Calculated properties

Calculations on Au incorporated on the In sublattice (Au_In) in zinc-blende indium antimonide (dopant-favourable growth limit, (Δμ_Au, Δμ_In) = (-0.14, -0.4) eV with respect to the elements) with r²SCAN+rVV10 with HSE06 band edges (remark: an unsure finite-size correction; not checked against measurements) yield a formation energy with Fermi level at valence band top (charge 0) of 1.48 eV, a formation energy with Fermi level at valence band top (charge -1) of 1.64 eV, a formation energy with Fermi level at valence band top (charge -2) of 2.00 eV and a formation energy with Fermi level in mid gap of 1.46 eV. Calculations on Ar at an interstitial site (Arᵢ) in ferroelectric strontium bismuth tantalate (under the most favourable growth conditions for the dopant, Δμ_Ar = 0 eV relative to the elemental phase) with r²SCAN with HSE06 band edges (remark: a lower state may be missing; not checked against measurements) yield a formation energy with Fermi level at valence band top (charge +1) of 2.42 eV, a formation energy with Fermi level at valence band top (charge 0) of 4.03 eV and a formation energy with Fermi level in mid gap of 4.03 eV. With r²SCAN with HSE06 band edges, we obtain for vanadium (V, which isn't a vacancy) on B's site in BN in F-43m (in the growth that favours it most, with chemical potentials relative to the elements of -0.96 eV for V and -0.88 eV for B) (remark: not converged with the cell's size; not checked against measurements) a formation energy with Fermi level at valence band top (charge +2) of 2.81 eV, a formation energy with Fermi level at valence band top (charge +1) of 3.59 eV, a formation energy with Fermi level at valence band top (charge 0) of 5.84 eV, a formation energy with Fermi level at valence band top (charge -1) of 11.45 eV, a formation energy with Fermi level at valence band top (charge -2) of 18.18 eV and a formation energy with Fermi level in mid gap of 5.84 eV. Calculations on Y incorporated on the Zr sublattice (Y_Zr) in tetragonal ZrO₂ (zirconia) in P4₂/nmc (dopant-favourable growth limit, (Δμ_Y, Δμ_Zr) = (-8.47, -8.96) eV with respect to the elements) with r²SCAN with HSE06 band edges (remark: not checked against measurements) yield a formation energy with Fermi level at valence band top (charge +1) of 0.22 eV.